First-principles data

Cl2HgO2PbSr [Cm]; DFT (r2SCAN); calculated Eg: 3.24 eV